Computed values

Within DFT-r2SCAN, YP5 (space group P21/m) is found to have a P–P nearest-neighbor distance of 2.16 Å and a minimum Y–P interatomic distance of 2.94 Å.

RhOF (space group Pmmn) was studied in r2SCAN+rVV10, where its minimum Rh–F interatomic distance equals 2.02 Å and its minimum Rh–O interatomic distance equals 2.02 Å.

Sr2RhGe (space group R3m) was studied in r2SCAN+rVV10, where its minimum Rh–Ge interatomic distance equals 2.47 Å, its minimum Sr–Ge interatomic distance equals 3.22 Å and its minimum Sr–Rh interatomic distance equals 3.22 Å.

Within DFT-r2SCAN, Ba5In5O12 (space group P-1) is found to have a minimum In–O interatomic distance of 2.08 Å and a minimum Ba–O interatomic distance of 2.63 Å.

Within DFT-r2SCAN, Al6C3N2 (space group R-3m) is found to have a minimum Al–N interatomic distance of 1.81 Å and a minimum Al–C interatomic distance of 1.92 Å.

Within r2SCAN+rVV10, Nd2BiN (space group P4/nmm) is found to have a minimum Nd–N interatomic distance of 2.28 Å and a minimum Nd–Bi interatomic distance of 3.33 Å.

Within DFT-r2SCAN, ScMnAl (space group Imma) is found to have a Mn–Mn nearest-neighbor distance of 2.62 Å, a minimum Mn–Al interatomic distance of 2.65 Å and a minimum Sc–Al interatomic distance of 3.09 Å.

Ba2Pt3O8 (space group C2/m) was studied in DFT-r2SCAN, where its minimum Pt–O interatomic distance equals 2.01 Å and its minimum Ba–O interatomic distance equals 2.51 Å.

La3WO6(BO3) (space group P63) was studied in DFT-r2SCAN, where its minimum B–O interatomic distance equals 1.38 Å, its minimum W–O interatomic distance equals 1.89 Å and its minimum La–O interatomic distance equals 2.40 Å.

Within r2SCAN+rVV10, C13H7CdNO5 (space group P-1) is found to have a minimum H–C interatomic distance of 1.08 Å, a minimum C–O interatomic distance of 1.25 Å, a C–C nearest-neighbor distance of 1.36 Å, a minimum N–C interatomic distance of 1.36 Å and a minimum Cd–O interatomic distance of 2.19 Å.

Within r2SCAN+rVV10, MgZnBi (space group C2/m) is found to have a Zn–Zn nearest-neighbor distance of 2.39 Å, a minimum Zn–Bi interatomic distance of 2.75 Å and a minimum Mg–Zn interatomic distance of 2.85 Å.

KNbH2Cl8 (space group P-1) was studied in r2SCAN+rVV10, where its minimum H–Cl interatomic distance equals 1.30 Å, its minimum Nb–Cl interatomic distance equals 2.35 Å and its minimum K–Cl interatomic distance equals 3.20 Å.

Within DFT-r2SCAN, fergusonite GdNbO4 is found to have a minimum Nb–O interatomic distance of 1.85 Å and a minimum Gd–O interatomic distance of 2.35 Å.

orthorhombic LaTaO4 was studied in DFT-r2SCAN, where its minimum Ta–O interatomic distance equals 1.90 Å and its minimum La–O interatomic distance equals 2.39 Å.

monoclinic Bi2Te2O5(TeO3)2 was studied in DFT-r2SCAN, where its minimum Te–O interatomic distance equals 1.87 Å and its minimum Bi–O interatomic distance equals 2.20 Å.

Bi2Sn2Te5 (space group P-3m1) was studied in r2SCAN+rVV10, where its minimum Sn–Te interatomic distance equals 2.97 Å and its minimum Bi–Te interatomic distance equals 3.07 Å.

double perovskite La2CoPtO6 was studied in r2SCAN+U, where its minimum Pt–O interatomic distance equals 2.03 Å, its minimum Co–O interatomic distance equals 2.06 Å and its minimum La–O interatomic distance equals 2.40 Å.

Within DFT-r2SCAN, B2 RuGa (space group Pm-3m) is found to have a minimum Ru–Ga interatomic distance of 2.60 Å.

Within DFT-r2SCAN, Ba2NiReO6 (space group Fm-3m) is found to have a minimum Re–O interatomic distance of 1.93 Å, a minimum Ni–O interatomic distance of 2.10 Å and a minimum Ba–O interatomic distance of 2.85 Å.

Within r2SCAN+rVV10, MnGeS4 (space group C2/m) is found to have a minimum Mn–S interatomic distance of 2.35 Å and a minimum Ge–S interatomic distance of 2.39 Å.

Within DFT-r2SCAN, Ti3O3N2 (space group Cmcm) is found to have a minimum Ti–O interatomic distance of 1.93 Å and a minimum Ti–N interatomic distance of 1.98 Å.

Within DFT-r2SCAN, Li3TaO4 (space group P2/c) is found to have a minimum Ta–O interatomic distance of 1.88 Å and a minimum Li–O interatomic distance of 2.04 Å.

BaZnAsF (space group P4/nmm) was studied in DFT-r2SCAN, where its minimum Zn–As interatomic distance equals 2.58 Å and its minimum Ba–F interatomic distance equals 2.63 Å.

Within DFT-r2SCAN, Ba2YCu2CoO7 (space group Pmmm) is found to have a minimum Co–O interatomic distance of 1.77 Å, a minimum Cu–O interatomic distance of 1.93 Å, a minimum Y–O interatomic distance of 2.40 Å and a minimum Ba–O interatomic distance of 2.76 Å.

ZnTa2O6 (space group P4_2/mnm) was studied in DFT-r2SCAN, where its minimum Ta–O interatomic distance equals 1.98 Å and its minimum Zn–O interatomic distance equals 2.08 Å.

NaSn2As2 (space group R-3m) was studied in r2SCAN+rVV10, where its minimum Sn–As interatomic distance equals 2.68 Å and its minimum Na–As interatomic distance equals 3.06 Å.

Within DFT-r2SCAN, filled skutterudite LaRu4P12 is found to have a P–P nearest-neighbor distance of 2.29 Å, a minimum Ru–P interatomic distance of 2.36 Å and a minimum La–P interatomic distance of 3.12 Å.

AlPO4 (space group P6_222) was studied in DFT-r2SCAN, where its minimum P–O interatomic distance equals 1.52 Å and its minimum Al–O interatomic distance equals 1.73 Å.

Sr2NiCu (space group R3m) was studied in r2SCAN+rVV10, where its minimum Ni–Cu interatomic distance equals 2.41 Å, its minimum Sr–Cu interatomic distance equals 3.11 Å and its minimum Sr–Ni interatomic distance equals 3.11 Å.

SrV13O18 (space group P1) was studied in r2SCAN+U, where its minimum V–O interatomic distance equals 1.95 Å and its minimum Sr–O interatomic distance equals 2.83 Å.

La4Ti3O12 (space group R-3) was studied in DFT-r2SCAN, where its minimum Ti–O interatomic distance equals 1.86 Å and its minimum La–O interatomic distance equals 2.43 Å.

GdY7O12 (space group I2_12_12_1) was studied in DFT-r2SCAN, where its minimum Y–O interatomic distance equals 2.25 Å and its minimum Gd–O interatomic distance equals 2.28 Å.